Computed values

formula & symmetry & case & method & remark & defect formation energy [eV] \\
\hline
HfNbSn2S8 & - & neutral Sn vacancy (site 2 of 2) in a sheet, 36-atom cell, from the pure elements & SOGGA & doubtful: it includes the strain energy of another functional's geometry & 4.07 \\
hexagonal Hf3SrAs4 & P63/mmc & neutral As vacancy (next to 3 Hf and 3 Sr), 48-atom simulation cell, with respect to the elemental phases & r²SCAN & - & 3.40 \\
Hf2Pt2InSb & Fdd2 & neutral In vacancy, 24-atom cell, from the pure elements & GGA-PBEsol & - & 3.86 \\
Be12Fe & I4/mmm & neutral Fe-on-Be antisite (12-fold site), 52-atom cell, Be-rich & HSE & doubtful: it includes the strain energy of another functional's geometry & -3.46 \\
orthorhombic Ag4CaP2 & Cmmm & neutral Ag vacancy (12-fold site), 35-atom simulation cell, with respect to the elemental phases & GGA-PBEsol & - & 0.56 \\
tetragonal Sn4AuNi & P4/mmm & neutral C interstitial, 24-atom simulation cell, with respect to the elemental phases & vdW-DF-C09 & doubtful: it includes the strain energy of another functional's geometry & 3.21 \\
Sc4Ga3Ge & Pmm2 & neutral Sc-on-Ga antisite (site 1 of 3), 32-atom cell, from the pure elements & SevenNet-0 (machine-learned potential) & doubtful: it relaxed to a cell whose proportions differ from the given one's by over 8% & 1.92 \\
orthorhombic IrFe14V & Cmmm & neutral Fe vacancy (site 3 of 6), 32-atom simulation cell, with respect to the elemental phases & PET-OMat-S (machine-learned potential) & - & 1.74 \\
trigonal NaGeP & P3m1 & neutral antisite Ge on the P sublattice, 72-atom simulation cell, with respect to the elemental phases & BEEF-vdW & doubtful: it includes the strain energy of another functional's geometry & 1.31 \\
Mn2ZnC & P63/mmc & neutral Zn vacancy, 32-atom cell, from the pure elements & r2SCAN+rVV10 & - & 1.96 \\
tetragonal NiSi2 & I4/mmm & neutral antisite Ni on the Si sublattice, (001) biaxial strain ε = -0.75%, 24-atom cell, Ni-rich limit & DFT-LDA & doubtful: it includes the strain energy of another functional's geometry & -0.82 \\
rhombohedral GaCuSi2O6 & R3 & neutral O vacancy (next to 1 Cu and 2 Si), 40-atom simulation cell, with respect to the elemental phases & HSE & doubtful: it includes the strain energy of another functional's geometry & 4.69 \\